Simulation summary

## MgHgCd2Te4 (space group I-42m), neutral Cd vacancy, Cd-rich
r2SCAN+rVV10 results
formation energy E_f: 2.79 eV